{"formula": "monoclinic Sc₃Ru₄In", "sg": "C2/m, no. 12", "xc": "r2SCAN", "lattice constant a [Å]": 7.834, "unit cell dimension b [Å]": 4.525, "cell length c [Å]": 7.818, "ρ [g/cc]": 8.318, "⟨dNN⟩ [Å]": 2.751, "mean interatomic distance between scandium and its 8 nearest neighbouring atoms [Å]": 2.767}